{"formula": "MgAl2Te4", "sg": "I-4", "xc": "diffusion Monte Carlo on cohesion (with LDA's fixed nodes, against r2SCAN)", "DMC correction to the cohesive energy [eV atom⁻¹]": 0.12}
{"formula": "barium scandium oxide Ba2Sc2O5", "sg": "#46", "xc": "diffusion Monte Carlo on cohesion (with LDA's fixed nodes, against r2SCAN)", "DMC correction to the cohesive energy [eV atom⁻¹]": -0.22}